I4/mmm Y2BiO2(001) on Pm-3n Cr3Si(100); r2SCAN+rVV10; ideal work of separation: 2.52 J m⁻²; shortest interatomic distance across the interface: 2.65 Å; work function difference (Y2BiO2 minus Cr3Si): 0.864 eV
Ta2Se(001) [P4/nmm] on CuGaTe2(110) [I-42d]; r2SCAN+rVV10 (remark: this method failed a lab check: work of separation); ideal work of separation: 0.264 J m⁻²
MgS(100) [Fm-3m] on Ba2ZrS4(001) [I4/mmm]; r2SCAN+rVV10; ideal work of separation: 0.451 J m⁻²; shortest interatomic distance across the interface: 2.68 Å; interface dipole (ID): 0.831 eV
Ag(110) [Fm-3m] on AgGaSe2(101) [I-42d]; r2SCAN+rVV10 (remark: this method failed a lab check: work of separation); ideal work of separation: 1.25 J m⁻²
CrO2(101) [P42/mnm] on Au(111) [Fm-3m], fit 3; r2SCAN+rVV10; ideal work of separation: 1.03 J m⁻²; shortest interatomic distance across the interface: 2.18 Å; work function difference (CrO2 minus Au): 0.713 eV
C2/m ZnV2O6(10-1) on Fm-3m Na2Te(111); r2SCAN+rVV10; ideal work of separation: 0.364 J m⁻²; shortest interatomic distance across the interface: 2.26 Å; interface dipole (ID): 1.14 eV
InOF(101) [Fddd] on Cu2O(110) [Pn-3m]; r2SCAN+rVV10; ideal work of separation: 0.984 J m⁻²; shortest interatomic distance across the interface: 1.84 Å; interface dipole (ID): 0.637 eV
GdSb(100) [Fm-3m] on CrB(010) [Cmcm]; r2SCAN+rVV10; ideal work of separation: 2.50 J m⁻²; shortest interatomic distance across the interface: 2.64 Å; work function difference (GdSb minus CrB): -0.154 eV
ZrS(001) [P4/nmm] on Au(111) [Fm-3m]; r2SCAN+rVV10; ideal work of separation: 1.07 J m⁻²; shortest interatomic distance across the interface: 2.72 Å; work function difference (ZrS minus Au): -1.93 eV
RuAs2(010) [Pnnm] on MoTe2(0001) [P63/mmc]; r2SCAN+rVV10; ideal work of separation: 0.418 J m⁻²; shortest interatomic distance across the interface: 3.10 Å; interface dipole (ID): 0.623 eV
GeAsSe(001) [Pnna] on MgBr2(0001) [P-3m1]; r2SCAN+rVV10; ideal work of separation: 0.190 J m⁻²; shortest interatomic distance across the interface: 3.70 Å; interface dipole (ID): 0.0746 eV
P63/mcm Zr5Ge3(10-10) on P63/mmc Hf(0001); r2SCAN+rVV10; ideal work of separation: 3.72 J m⁻²; shortest interatomic distance across the interface: 2.78 Å; work function difference (Zr5Ge3 minus Hf): -0.968 eV